Simulation summary

Calculations on the band of the bend of OH bonded to two Al (mixed with the Mo-O stretch of O bonded to Al and Mo; the 2nd highest in wavenumber of 5 such; one mode per cell) at the reacting site after the step O-H* + MoCl5 → O-MoCl4* + HCl on α-Al<sub>2</sub>O<sub>3</sub>(0001) (hydroxylated, bridging OH: 15.3 nm⁻²) (1.4 nm² cell) with r²SCAN+rVV10 (remark: such values missed their lab check in r2SCAN+rVV10; the product may have lower forms) yield an ω<sub>harm</sub> of 928 cm⁻¹.
Calculations on the band of the O-H stretch of weakly hydrogen-bonded OH bonded to Si (2 modes per cell) at the reacting site before the step O-H* + SiPh(OMe)3 → O-SiPh(OMe)2* + MeOH on Q³ α-cristobalite SiO<sub>2</sub>(101) surface (4.9 SiOH nm⁻²) (1.6 nm² cell) with PBEsol (remark: such values missed their lab check in r2SCAN+rVV10) yield an intensity-weighted mean harmonic frequency of 3492 cm⁻¹.
With r²SCAN+rVV10, we obtain for the band of the Hf-O stretch of OH bonded to Hf (mixed with the torsion of OH bonded to Hf; one mode per cell) at the reacting site before the step O-H* + SiMe2(NMe2)2 → O-SiMe2(NMe2)* + HNMe2 on HfO<sub>2</sub>(-111) (monoclinic, hydroxylated, terminal OH 2.3/nm², bridging OH 2.3/nm²) (1.3 nm² cell) (remark: such values missed their lab check in r2SCAN+rVV10) an ω<sub>harm</sub> of 536 cm⁻¹.
With rev-vdW-DF2, we obtain for the band of the less bonded N-H stretch of hydrogen-bonded NH2 bonded to Mo and Si (one mode per cell) at the reacting site after the step Mo(CO)6 → Mo(CO)5* + CO on β-Si<sub>3</sub>N<sub>4</sub>(0001) functionalized with NH<sub>2</sub> at 6.0/nm² and NH at 6.0/nm² (1.5 nm² cell) (remark: such values missed their lab check in r2SCAN+rVV10; the product may have lower forms) an ω<sub>harm</sub> of 3326 cm⁻¹.
Calculations on the band of the rock of SiH2 bonded to Cl and Ge (one mode per cell) at the reacting site before the step SiH2Cl* → SiH* + HCl(g) (at two bonded surface atoms (Ge-SiH2Cl and Ge-H)) on Si(110) covered with hydrogen except at the reacting site (1.3 nm² cell) with rev-vdW-DF2 yield an ω<sub>harm</sub> of 466 cm⁻¹.
With RPBE at r²SCAN's lattice, we obtain for boron substituting for silicon next to interstitial hydrogen in 4H-SiC (4H polytype, charge 0, C3v symmetry, local vibrational mode: the 3rd highest of 3, a bend or wag of H across its bond to C, 2-fold degenerate, in a phonon gap) (remark: its lab check passed, but had no case like this) a harmonic mode frequency ω (96-site supercell, Brillouin zone sampled at one point) of 631 cm⁻¹.
Calculations on the band of the antisymmetric B-Cl stretch of Cl bonded to B and Ru (mixed with the Ru-B stretch of B bonded to two Cl and three Ru; one mode per cell) at the reacting site after the step BCl3 → BCl2* + Cl* on pristine Ru(0001) (1.0 nm² cell) with PBEsol (remark: such values missed their lab check in r2SCAN+rVV10; the product may have lower forms) yield an ω<sub>harm</sub> of 613 cm⁻¹.
With HSE06 at r²SCAN's lattice, we obtain for nitrogen substituting for oxygen in B4 ZnO (charge -1, C3v symmetry, local vibrational mode: the highest of 3, 2-fold degenerate) (remark: its lab check passed, but had no case like this) a harmonic vibrational wavenumber of 658 cm⁻¹.
With PBEsol at r²SCAN's lattice, we obtain for interstitial carbon in zinc-blende SiGe (an ordered alloy, charge +1, C2v symmetry, local vibrational mode: the highest of 4) a harmonic mode frequency ω (64-site supercell, Brillouin zone sampled at one point) of 915 cm⁻¹.
Calculations on the band of the Ge-H stretch of GeH bonded to three Ge (one mode per cell) at the reacting site before the step O-H* + Hf(NMe2)4 → O-Hf(NMe2)3* + HNMe2 on Ge(100)-(2×1):H,OH (one of each per dimer, OH at the same end of every dimer in a row) (1.3 nm² cell) with r²SCAN+rVV10 yield an ω<sub>harm</sub> of 2067 cm⁻¹, an anharmonic vibrational frequency in the Morse approximation of 1987 cm⁻¹ and a harmonic vibrational frequency upon H-to-D isotopic substitution of 1472 cm⁻¹.